DFT results

r2SCAN+rVV10 run on AlEt3 adsorbed on α-cristobalite SiO2(101) with 4.9 Si-CH3 per nm², associative (non-dissociative) adsorption at 0.61 nm⁻² finished: shortest nonbonded distance from adsorbate Al to surface H = 2.32 Å, largest change in Al-C bond length on adsorption = 0.010 Å